First-principles data

HSE06 predicts that Cu2Ge3O8 in C2/m (remark: not the ground state) has a calculated E_gap of 3.54 eV. rev-vdW-DF2 predicts that silicon substituting for carbon (site 1 of 2) in V3W4C2N5 in P3m1 (with 25% silicon) has a mean density of states in a window of roughly ±0.4 eV centred on E_F of 0.376 states/eV per atom.